Computed values

Ca3Cu3Ga8 in C2/m, No. 12 by r²SCAN -> unscreened Drude plasma energy 4.41 eV, minimum unscreened plasma energy over polarizations 3.76 eV, lowest plasmon energy 13.54 eV, plasmonic quality factor −ε1/ε2 at 633 nm 0.60, solar absorptance αs (opaque) 32 %, fraction of daylight transmitted by a 10-nm-thick film 21 %
ScTa2Ru5B2 in Cmmm, No. 65 by r²SCAN -> unscreened Drude plasma energy 2.56 eV, minimum unscreened plasma energy over polarizations 2.28 eV, lowest plasmon energy 22.56 eV, solar absorptance αs (opaque) 48 %, fraction of daylight transmitted by a 10-nm-thick film 14 %, width of the hyperbolic frequency range 0.00 eV
PtAgZn2 in P4/mmm, No. 123 by r²SCAN -> unscreened Drude plasma energy 7.34 eV, minimum unscreened plasma energy over polarizations 6.65 eV, plasmonic quality factor −ε1/ε2 at 633 nm 0.97, solar absorptance αs (opaque) 31 %, fraction of daylight transmitted by a 10-nm-thick film 41 %, width of the hyperbolic frequency range 0.00 eV
Sr3Rh4Ge4 in I-43m by r²SCAN -> unscreened Drude plasma energy 2.31 eV, lowest plasmon energy 13.62 eV, plasmonic quality factor −ε1/ε2 at 633 nm 0.05, solar absorptance αs (opaque) 47 %, fraction of daylight transmitted by a 10-nm-thick film 36 %, ⟨ε2^inter⟩ (800–2500 nm) 37
Hf3Mo2Au in P4/mmm, No. 123 by r²SCAN -> unscreened Drude plasma energy 4.74 eV, minimum unscreened plasma energy over polarizations 3.57 eV, lowest plasmon energy 13.35 eV, plasmonic quality factor −ε1/ε2 at 633 nm 0.22, solar absorptance αs (opaque) 39 %, fraction of daylight transmitted by a 10-nm-thick film 33 %
La4CO3 in P2/c, No. 13 by r²SCAN -> unscreened Drude plasma energy 4.55 eV, minimum unscreened plasma energy over polarizations 4.25 eV, lowest plasmon energy 12.08 eV, solar absorptance αs (opaque) 50 %, fraction of daylight transmitted by a 10-nm-thick film 67 %, width of the hyperbolic frequency range 0.00 eV
FeCoAlSi in Pmmm by r²SCAN -> unscreened Drude plasma energy 3.71 eV, minimum unscreened plasma energy over polarizations 3.38 eV, lowest plasmon energy 23.12 eV, solar absorptance αs (opaque) 52 %, fraction of daylight transmitted by a 10-nm-thick film 29 %, width of the hyperbolic frequency range 0.00 eV
scandium monotelluride in Fm-3m, No. 225 by r2SCAN+rVV10 -> unscreened Drude plasma energy 5.18 eV, lowest plasmon energy 16.66 eV, plasmonic quality factor −ε1/ε2 at 633 nm 0.20, solar absorptance αs (opaque) 50 %, fraction of daylight transmitted by a 10-nm-thick film 79 %, ⟨ε2^inter⟩ (800–2500 nm) 5.3
Pt2GaSn in P21/m by r²SCAN -> unscreened Drude plasma energy 6.65 eV, minimum unscreened plasma energy over polarizations 5.43 eV, lowest plasmon energy 14.54 eV, plasmonic quality factor −ε1/ε2 at 633 nm 0.49, solar absorptance αs (opaque) 36 %, fraction of daylight transmitted by a 10-nm-thick film 36 %
Np2Sb in P6_3/mmc, No. 194 by r²SCAN -> unscreened Drude plasma energy 2.40 eV, minimum unscreened plasma energy over polarizations 1.84 eV, lowest plasmon energy 15.76 eV, solar absorptance αs (opaque) 45 %, fraction of daylight transmitted by a 10-nm-thick film 18 %, width of the hyperbolic frequency range 0.00 eV
La2Pt3Si5 in Ibam, No. 72 by r²SCAN -> unscreened Drude plasma energy 3.00 eV, minimum unscreened plasma energy over polarizations 2.01 eV, lowest plasmon energy 16.03 eV, solar absorptance αs (opaque) 47 %, fraction of daylight transmitted by a 10-nm-thick film 26 %, width of the hyperbolic frequency range 0.00 eV
HfRh4Zn2Ge in P4/mmm by r²SCAN -> unscreened Drude plasma energy 3.31 eV, minimum unscreened plasma energy over polarizations 3.09 eV, lowest plasmon energy 17.58 eV, solar absorptance αs (opaque) 48 %, fraction of daylight transmitted by a 10-nm-thick film 19 %, width of the hyperbolic frequency range 0.00 eV
V2MoPt in P4/mmm by r²SCAN -> unscreened Drude plasma energy 4.86 eV, minimum unscreened plasma energy over polarizations 4.37 eV, lowest plasmon energy 11.18 eV, solar absorptance αs (opaque) 37 %, fraction of daylight transmitted by a 10-nm-thick film 13 %, width of the hyperbolic frequency range 0.00 eV
Th6RuTe2 in P-62m, No. 189 by r2SCAN+rVV10 -> unscreened Drude plasma energy 3.38 eV, minimum unscreened plasma energy over polarizations 2.77 eV, lowest plasmon energy 14.56 eV, plasmonic quality factor −ε1/ε2 at 633 nm 0.74, solar absorptance αs (opaque) 32 %, fraction of daylight transmitted by a 10-nm-thick film 25 %
La2CuIn2 in C2/m, No. 12 by r²SCAN -> unscreened Drude plasma energy 2.24 eV, minimum unscreened plasma energy over polarizations 1.95 eV, lowest plasmon energy 11.61 eV, plasmonic quality factor −ε1/ε2 at 633 nm 0.01, solar absorptance αs (opaque) 46 %, fraction of daylight transmitted by a 10-nm-thick film 27 %
LaMg2Ag2 in I4/mmm, No. 139 by r²SCAN -> unscreened Drude plasma energy 5.26 eV, minimum unscreened plasma energy over polarizations 5.01 eV, lowest plasmon energy 10.32 eV, plasmonic quality factor −ε1/ε2 at 633 nm 0.93, solar absorptance αs (opaque) 29 %, fraction of daylight transmitted by a 10-nm-thick film 38 %
La2Pt3Si in Pmm2, No. 25 by r²SCAN -> unscreened Drude plasma energy 3.56 eV, minimum unscreened plasma energy over polarizations 3.20 eV, lowest plasmon energy 11.56 eV, plasmonic quality factor −ε1/ε2 at 633 nm 0.19, solar absorptance αs (opaque) 44 %, fraction of daylight transmitted by a 10-nm-thick film 34 %
LaIr2P in P6_222, No. 180 by r²SCAN -> unscreened Drude plasma energy 2.25 eV, minimum unscreened plasma energy over polarizations 1.76 eV, lowest plasmon energy 14.44 eV, solar absorptance αs (opaque) 49 %, fraction of daylight transmitted by a 10-nm-thick film 16 %, width of the hyperbolic frequency range 0.00 eV
Pt5Cu2Au in Pbam by r²SCAN -> unscreened Drude plasma energy 4.74 eV, minimum unscreened plasma energy over polarizations 4.42 eV, lowest plasmon energy 23.04 eV, plasmonic quality factor −ε1/ε2 at 633 nm 0.75, solar absorptance αs (opaque) 25 %, fraction of daylight transmitted by a 10-nm-thick film 20 %
CaAu6Al3 in P1 by r²SCAN -> unscreened Drude plasma energy 4.38 eV, minimum unscreened plasma energy over polarizations 4.18 eV, plasmonic quality factor −ε1/ε2 at 633 nm 0.89, solar absorptance αs (opaque) 28 %, fraction of daylight transmitted by a 10-nm-thick film 26 %, width of the hyperbolic frequency range 0.00 eV
YbMnSb2 in P4/nmm, No. 129 by r²SCAN -> unscreened Drude plasma energy 2.16 eV, minimum unscreened plasma energy over polarizations 0.38 eV, solar absorptance αs (opaque) 49 %, fraction of daylight transmitted by a 10-nm-thick film 39 %, ⟨ε2^inter⟩ (800–2500 nm) 35
NaCl-type holmium antimonide by r2SCAN+rVV10 -> unscreened Drude plasma energy 2.45 eV, lowest plasmon energy 15.47 eV, solar absorptance αs (opaque) 60 %, fraction of daylight transmitted by a 10-nm-thick film 36 %, ⟨ε2^inter⟩ (800–2500 nm) 9.0
ZrRh2Pd in P4/mmm, No. 123 by r²SCAN -> unscreened Drude plasma energy 5.42 eV, minimum unscreened plasma energy over polarizations 5.25 eV, lowest plasmon energy 9.72 eV, solar absorptance αs (opaque) 41 %, fraction of daylight transmitted by a 10-nm-thick film 17 %, width of the hyperbolic frequency range 0.00 eV
Ba3Pd3Al in Cmcm, No. 63 by r²SCAN -> unscreened Drude plasma energy 2.17 eV, minimum unscreened plasma energy over polarizations 1.44 eV, lowest plasmon energy 7.03 eV, plasmonic quality factor −ε1/ε2 at 633 nm 0.22, solar absorptance αs (opaque) 45 %, fraction of daylight transmitted by a 10-nm-thick film 41 %
ScHf2Pd4Ge4 in Immm, No. 71 by r²SCAN -> unscreened Drude plasma energy 2.52 eV, minimum unscreened plasma energy over polarizations 1.82 eV, lowest plasmon energy 16.82 eV, solar absorptance αs (opaque) 50 %, fraction of daylight transmitted by a 10-nm-thick film 24 %, width of the hyperbolic frequency range 0.00 eV
Nb2Au in Fmmm, No. 69 by r²SCAN -> unscreened Drude plasma energy 5.70 eV, minimum unscreened plasma energy over polarizations 4.50 eV, lowest plasmon energy 12.55 eV, plasmonic quality factor −ε1/ε2 at 633 nm 0.25, solar absorptance αs (opaque) 35 %, fraction of daylight transmitted by a 10-nm-thick film 18 %
Y6Ir5 in Immm, No. 71 by r²SCAN -> unscreened Drude plasma energy 3.97 eV, minimum unscreened plasma energy over polarizations 3.53 eV, lowest plasmon energy 11.21 eV, plasmonic quality factor −ε1/ε2 at 633 nm 0.58, solar absorptance αs (opaque) 40 %, fraction of daylight transmitted by a 10-nm-thick film 43 %
Sc6C2AsS3 in C2/m, No. 12 by r²SCAN -> unscreened Drude plasma energy 3.17 eV, minimum unscreened plasma energy over polarizations 2.78 eV, lowest plasmon energy 1.00 eV, width of the transparent window on the high-energy side of the plasmon 0.09 eV, solar absorptance αs (opaque) 65 %, fraction of daylight transmitted by a 10-nm-thick film 38 %
LaNi2Au3 in Imm2, No. 44 by r²SCAN -> unscreened Drude plasma energy 2.08 eV, minimum unscreened plasma energy over polarizations 1.88 eV, lowest plasmon energy 10.55 eV, plasmonic quality factor −ε1/ε2 at 633 nm 0.15, solar absorptance αs (opaque) 42 %, fraction of daylight transmitted by a 10-nm-thick film 27 %
Y6PdSi2 in P-62m by r²SCAN -> unscreened Drude plasma energy 1.82 eV, minimum unscreened plasma energy over polarizations 1.23 eV, lowest plasmon energy 13.52 eV, solar absorptance αs (opaque) 50 %, fraction of daylight transmitted by a 10-nm-thick film 34 %, width of the hyperbolic frequency range 0.00 eV
Ag5SeO6 in C2/m, No. 12 by r²SCAN -> unscreened Drude plasma energy 1.74 eV, minimum unscreened plasma energy over polarizations 0.57 eV, lowest plasmon energy 11.21 eV, solar absorptance αs (opaque) 75 %, fraction of daylight transmitted by a 10-nm-thick film 71 %, width of the hyperbolic frequency range 0.32 eV
AgAu2 in Immm, No. 71 by r²SCAN -> unscreened Drude plasma energy 8.39 eV, plasmonic quality factor −ε1/ε2 at 633 nm 5.7, solar absorptance αs (opaque) 19 %, fraction of daylight transmitted by a 10-nm-thick film 64 %, ⟨ε2^inter⟩ (800–2500 nm) 15